## Cu₃Eu₂Ga₄Zn in Cm
HSE06 hybrid DFT results
remark: doubtful: it includes the strain energy of another functional's geometry
energy of mixing from EuCu2Ga2 and EuZn2Ga2 in the P4/nmm structure: -0.908 meV/atom